We ran DFT (PBEsol) on Mo₆V₃LiN₁₂ (P2₁/c) and found that its shear modulus μ is 162 GPa and its Young's modulus is 404 GPa.